DFT results

| Formula | Space group | Case | Theory | Remark | E_f [eV] |
|---|---|---|---|---|---|
| Cu12Ca | C2/m, no. 12 | neutral missing Cu atom (v_Cu) (site 3 of 3), in the calcium-rich limit, using a cell of 26 atoms | HSE06 | doubtful: it includes the strain energy of another functional's geometry | 0.8 |
| Ga2SeS | R-3m, no. 166 | neutral missing Ga atom (v_Ga) (next to 1 Ga and 3 Se), 32-atom host supercell, chemical potentials taken from the elemental phases | LDA | doubtful: it includes the strain energy of another functional's geometry | 2.5 |
| Ca2SnGeSe4 | P2/m | neutral Ge vacancy, 32-atom cell, from the pure elements | r2SCAN+rVV10 | doubtful: it includes the strain energy of another functional's geometry | 0.9 |
| Ag7Al | P-1 | neutral N interstitial, 24-atom cell, Ag-rich | PBEsol | - | 1.9 |
| Pd5ZrAs | P4/mmm, no. 123 | neutral missing Zr atom (v_Zr), 28-atom host supercell, chemical potentials taken from the elemental phases | PET-OMAD-S (machine-learned potential) | - | 3.8 |
| IrCrTi2 | P4/mmm, no. 123 | neutral Ir on the Ti site (Ir_Ti), 32-atom host supercell, chemical potentials taken from the elemental phases | PET-OMat-S (machine-learned potential) | - | 0.9 |
| Rh2MoMg | P4/mmm, no. 123 | neutral missing Rh atom (v_Rh), 32-atom host supercell, chemical potentials taken from the elemental phases | vdW-DF2 | doubtful: it includes the strain energy of another functional's geometry | 1.8 |
| Au5Ba2Ge3 | P-4m2, no. 115 | neutral interstitial Ar atom (Ar_i), 30-atom host supercell, chemical potentials taken from the elemental phases | PET-OMat-S (machine-learned potential) | - | 3.4 |